First-principles data

| Formula | Symmetry | Case | Method | Remark | Result | experiment |
|---|---|---|---|---|---|---|
| BP | P63/mmc | neutral P vacancy, 48-atom cell | HSE06 | doubtful: the step to a band edge, which was taken from another method's bands, may not hold here | calculated gap between filled and empty levels 0.000 eV | - |
| SnS | Pnma | (010) surface, 6.0 Å film | PBEsol | - | electron affinity 4.27 eV | SnS (Pnma): electron affinity = 3.65 eV (single crystal, 300 K, XPS and IPES) |
| TiGeSi | F222 | (110) surface, 4.2 Å thin film | PBE | doubtful: it includes the strain energy of another functional's geometry | surface energy 1.67 J/m² | - |
| Bi2InSbTe6 | - | neutral V_Te center (site 4 of 6) in a sheet, calculated in a cell of 20 atoms | PBEsol | - | work function 4.51 eV | - |